the gas-phase ligand exchange Ni(CH3)Cl + Al(CH3)3 → Ni(CH3)2 + Al(CH3)2Cl; ωB97M-V//ωB97X-D3(BJ) (remark: not checked against measurements; a ground state's spin is unsure); 298 K reaction enthalpy: -3.0 kJ mol⁻¹; reaction Gibbs free energy (T = 100 °C, p = 1 bar): -3.9 kJ mol⁻¹; reaction Gibbs free energy (T = 200 °C, p = 1 bar): -4.4 kJ mol⁻¹; reaction Gibbs free energy (T = 300 °C, p = 1 bar): -4.9 kJ mol⁻¹; reaction Gibbs free energy (T = 400 °C, p = 1 bar): -5.4 kJ mol⁻¹
gas-phase reaction CHCCHCCO → CHCCHC + CO; RPBE//PBE0-D3(BJ) (remark: not checked against measurements; a species has a lower, rearranged form); ΔH_298K of reaction: 397.7 kJ mol⁻¹
homogeneous gas reaction in which HfCl4 and BBr3 swap ligands to yield HfBrCl3 and BBr2Cl; CCSD(T)//ωB97X-D3(BJ) (remark: not checked against measurements); 298 K reaction enthalpy: -8.7 kJ mol⁻¹
homogeneous gas reaction in which YCl3 and Al(C2H5)3 swap ligands to yield Y(C2H5)Cl2 and Al(C2H5)2Cl; PW6B95-D3(BJ)//ωB97X-D3(BJ) (remark: not checked against measurements); 298 K reaction enthalpy: 46.4 kJ mol⁻¹
gas-phase formation of Sn(OH)3Cl and HCl from Sn(OH)2Cl2 and H2O by protonolysis; ωB97M-V//ωB97X-D3(BJ); 298 K reaction enthalpy: 55.2 kJ mol⁻¹; reaction Gibbs free energy (T = 100 °C, p = 1 bar): 53.7 kJ mol⁻¹; reaction Gibbs free energy (T = 200 °C, p = 1 bar): 53.1 kJ mol⁻¹; reaction Gibbs free energy (T = 300 °C, p = 1 bar): 52.3 kJ mol⁻¹; reaction Gibbs free energy (T = 400 °C, p = 1 bar): 51.5 kJ mol⁻¹
gas-phase formation of Ir(OOH)(CO)3 and HCl from IrCl(CO)3 and H2O2 by protonolysis; r²SCAN-D4//ωB97X-D3(BJ) (remark: the same calculation in ωB97M-V missed its lab check on transition metals' reaction enthalpies); 298 K reaction enthalpy: 56.8 kJ mol⁻¹
gas-phase oxidative addition TaHCp2 + CH3OH → TaH2(CH3O)Cp2; PW6B95-D3(BJ)//ωB97X-D3(BJ) (remark: the same calculation in ωB97M-V missed its lab check on transition metals' reaction enthalpies; strong spin-orbit coupling is left out; the path may end in a higher isomer of the product); 298 K reaction enthalpy: -143.6 kJ mol⁻¹
silyl-transfer reaction WOCl4 + Si2Cl6 → WO(SiCl3)Cl3 + SiCl4 in the gas phase; PBE0-D3(BJ)//ωB97X-D3(BJ) (remark: not checked against measurements); 298 K reaction enthalpy: -15.5 kJ mol⁻¹